Computed values

C6Cl2N2S4 (P21/c) (+2.4% biaxial strain in the (001) plane) was studied in r²SCAN+D4, where its calculated E_gap equals 0.96 eV.
Within HSE06, Rb2GeBr2I2 (I4/mmm) (-2% biaxial strain in the (001) plane) is found to have a calculated E_gap of 1.58 eV.